Task: estimate the PBEsol on r2SCAN geometries result for Cd diffusing by the vacancy mechanism in Nb4N3 (I4/mmm) (substitutional on the Nb site, paired with V_Nb) (remark: not checked against measurements; activation energies built on it missed their lab check).
Answer: migration barrier (within the (001) plane) 3.53 eV, upper bound on the migration barrier (in all three dimensions) 4.04 eV and top of the highest hop in which the guest moves (above the lowest guest-vacancy pair) 2.12 eV

Task: estimate the DFT (PBEsol) result for the Si adatom on Si-terminated C11b WSi2(101) (ideal cut, lowest-energy termination) (remark: the same calculation in r2SCAN missed its lab check on pure metals' adatoms; this ideal face wouldn't be stable in equilibrium).
Answer: migration barrier (along [010]) 0.56 eV and migration barrier (across [010]) 0.62 eV

Task: estimate the RPBE result for interstitial F hopping along the (101) twin boundary in C54-type TiSi2 (cell setting with a < b < c) (remark: not checked against measurements).
Answer: migration barrier (along [010]) 0.86 eV and migration barrier (along [-101]) 0.70 eV

Q: What does DFT (r2SCAN) give for Fe migration by the vacancy mechanism in TiB2 (P6/mmm) (on Ti's site, paired with a vacancy of Ti) (remark: not checked against measurements; activation energies built on it missed their lab check)?
A: The migration barrier (within the (001) plane) is 5.25 eV, the upper bound on the migration barrier (in all three dimensions) is 8.73 eV and the top of the highest hop in which the guest moves (above the lowest guest-vacancy pair) is 2.84 eV.

Task: estimate the RPBE on r2SCAN geometries result for Mo migration by the interstitial mechanism in HfC (Fm-3m) (remark: not checked against measurements).
Answer: migration barrier (in all three dimensions) 0.78 eV and solution energy at the highest saddle (against bulk Mo) 10.15 eV

Task: estimate the RPBE on r2SCAN geometries result for K migration by the vacancy mechanism in Ti2AlC (P63/mmc) (on Al's site, paired with a vacancy of Al) (remark: not checked against measurements; a structure wasn't relaxed in its final electronic state; activation energies built on it missed their lab check).
Answer: migration barrier (within the (001) plane) 0.74 eV and top of the highest hop in which the guest moves (above the lowest guest-vacancy pair) 0.22 eV

Task: estimate the DFT (r2SCAN) result for Re diffusing by the vacancy mechanism in Ni2Al3 (P-3m1) (substitutional on the Ni site, paired with V_Ni) (remark: not checked against measurements; activation energies built on it missed their lab check).
Answer: migration barrier (within the (001) plane) 2.68 eV, upper bound on the migration barrier (in all three dimensions) 2.79 eV and top of the highest hop in which the guest moves (above the lowest guest-vacancy pair) 2.68 eV

Q: What does DFT (r2SCAN) give for diffusion of the interstitial Al along the Σ5 (210)[001] symmetric tilt grain boundary in rock-salt TiN (remark: not checked against measurements; a path might leave an antisite behind)?
A: The migration barrier (along [1-20]) is 3.98 eV, the migration barrier in the easiest direction minus the bulk's is -1.37 eV and the migration barrier in the easiest direction minus the bulk's, plus the segregation energy is -8.72 eV.

Task: estimate the DFT (r2SCAN) result for interstitial Be diffusion in Hf (P63/mmc) (remark: not checked against measurements; activation energies built on it missed their lab check).
Answer: migration barrier (along [001]) 0.89 eV and migration barrier (in all three dimensions) 1.08 eV

Q: What does RPBE on r2SCAN geometries give for In diffusing by the vacancy mechanism in Ru2Al3 (I4/mmm) (substitutional on the Al site, paired with V_Al) (remark: not checked against measurements; an upper bound; activation energies built on it missed their lab check)?
A: The migration barrier (within the (001) plane) is 1.27 eV, the upper bound on the migration barrier (in all three dimensions) is 3.46 eV and the top of the highest hop in which the guest moves (above the lowest guest-vacancy pair) is 0.52 eV.

Q: What does hybrid DFT (HSE06) give for diffusion of the interstitial H along the Σ19 (331)[1-10] symmetric tilt grain boundary in diamond-cubic Si (charge -1) (remark: not checked against measurements; no finite-size charge correction; a filled level lies in the conduction band, so the defect's own charge may not be the cell's)?
A: The migration barrier (along [11-6]) is 1.03 eV and the migration barrier in the easiest direction minus the bulk's is -0.24 eV.

Q: What does DFT (r2SCAN) give for vacancy-assisted diffusion of substitutional Cd on Zn sites in zinc-blende ZnS (path: the lowest for long-range travel, charge -2) (remark: not checked against measurements)?
A: The migration barrier is 1.38 eV.

Task: estimate the RPBE on r2SCAN geometries result for interstitial Mn diffusion in Nb (Im-3m) (remark: not checked against measurements; a lower path may be missing; activation energies built on it missed their lab check).
Answer: migration barrier (in all three dimensions) 0.13 eV

Q: What does hybrid DFT (HSE06) give for F migration by the interstitial mechanism in alpha-quartz GeO2 (P3121) (path: the lowest for long-range travel along one line, charge +1) (remark: not checked against measurements)?
A: The migration barrier is 1.45 eV.

Q: What does DFT (PBEsol) give for diffusion of the Ru self-interstitial along the coincidence interface of RuAl(110) with Ti-terminated TiN(111) (matched at 13:21 surface cells, rotated by 11.3°, TiN strained by 1.7% and -1.2%) (remark: the same calculation in r2SCAN missed its lab check; an idealized interface)?
A: The migration barrier (along [001]) is 1.07 eV, the migration barrier (along [1-10]) is 1.07 eV, the migration barrier in the easiest direction minus the bulk's is 1.00 eV and the migration barrier in the easiest direction minus the bulk's, plus the segregation energy is -1.03 eV.

Task: estimate the optB86b-vdW on r2SCAN geometries result for interstitial Re diffusion in CoSi2 (Fm-3m) (remark: not checked against measurements).
Answer: migration barrier (in all three dimensions) 2.87 eV and solution energy at the highest saddle (against bulk Re) 3.51 eV

Task: estimate the RPBE on r2SCAN geometries result for Cr diffusing by the vacancy mechanism in TaB2 (P6/mmm) (substitutional on the Ta site, paired with V_Ta) (remark: not checked against measurements; activation energies built on it missed their lab check).
Answer: migration barrier (within the (001) plane) 5.04 eV, upper bound on the migration barrier (in all three dimensions) 7.63 eV and top of the highest hop in which the guest moves (above the lowest guest-vacancy pair) 2.64 eV

Q: What does optB86b-vdW on r2SCAN geometries give for interstitial Ag diffusion in Ta2AlC (P63/mmc) (remark: not checked against measurements)?
A: The migration barrier (within the (001) plane) is 0.32 eV and the solution energy at the highest saddle (against bulk Ag) is 2.48 eV.

Task: estimate the RPBE on r2SCAN geometries result for W diffusing by the vacancy mechanism in PtAl2 (Fm-3m) (substitutional on the Al site, paired with V_Al) (remark: not checked against measurements; activation energies built on it missed their lab check).
Answer: migration barrier (in all three dimensions) 1.53 eV and top of the highest hop in which the guest moves (above the lowest guest-vacancy pair) 1.53 eV

Q: What does DFT (r2SCAN) give for S migration by the interstitial mechanism in cubic Y2O3 (Ia-3) (path: the lowest for long-range travel, charge +2) (remark: not checked against measurements)?
A: The migration barrier is 1.27 eV, the migration volume (positive if pressure raises the barrier) is -1.2 Å³, the slope of the migration barrier with tensile biaxial strain in the (001) plane (minimum over orientations) is -60 meV/%, the slope of the migration barrier with tensile biaxial strain in the (001) plane (maximum over orientations) is 119 meV/%, the slope of the migration barrier with tensile strain under uniaxial stress along [110] (minimum over orientations) is -101 meV/% and the slope of the migration barrier with tensile strain under uniaxial stress along [110] (maximum over orientations) is 79 meV/%.

Task: estimate the RPBE on r2SCAN geometries result for La diffusing by the vacancy mechanism in Pd2Si (P-62m) (substitutional on the Pd site, paired with V_Pd) (remark: not checked against measurements; the whole cell distorts, so it may depend on the cell's size; activation energies built on it missed their lab check).
Answer: migration barrier (within the (001) plane) 1.30 eV, upper bound on the migration barrier (in all three dimensions) 2.36 eV and top of the highest hop in which the guest moves (above the lowest guest-vacancy pair) 1.24 eV

Q: What does DFT (r2SCAN) give for Al diffusing by the vacancy mechanism in RuSi (Pm-3m) (substitutional on the Ru site, paired with V_Ru) (remark: not checked against measurements; an upper bound; activation energies built on it missed their lab check)?
A: The migration barrier (in all three dimensions) is 3.92 eV and the top of the highest hop in which the guest moves (above the lowest guest-vacancy pair) is 1.40 eV.

Q: What does RPBE on r2SCAN geometries give for La diffusing by the vacancy mechanism in RhAl (Pm-3m) (substitutional on the Rh site, paired with V_Rh) (remark: not checked against measurements; an upper bound; activation energies built on it missed their lab check)?
A: The migration barrier (in all three dimensions) is 3.10 eV and the top of the highest hop in which the guest moves (above the lowest guest-vacancy pair) is 0.53 eV.

Q: What does RPBE give for vacancy-assisted diffusion of substitutional Ga on Au sites in fcc Au (path: the lowest for long-range travel)?
A: The migration barrier is 0.31 eV.